Calculated properties

| Formula | System | Theory | Remark | Infrared intensity (per cell, field normal to the surface) [km/mol] |
|---|---|---|---|---|
| otherwise bare Si(001)-2×1 | band of the scissor of SiH2 bonded to Ge and Si (one mode per cell) at the reacting site before the step SiH2* → SiH* + H* (bridging neighbouring atoms of two dimers in one row (Si and Ge)), 2.4 nm² cell | r2SCAN+rVV10 | not checked against measurements; this method's intensities are noisy on Si and Ge, and weak ones by twofold or more | 37 |
| SiO2(101) (α-cristobalite, 4.9 NH2/nm²) | band of the antisymmetric N-H stretch of weakly hydrogen-bonded NH2 bonded to Si (7 modes per cell) at the reacting site before the step N-H* + HfCl4 → N-HfCl3* + HCl, 1.6 nm² cell | r2SCAN+rVV10 | not checked against measurements; one of several forms of this termination | 32 |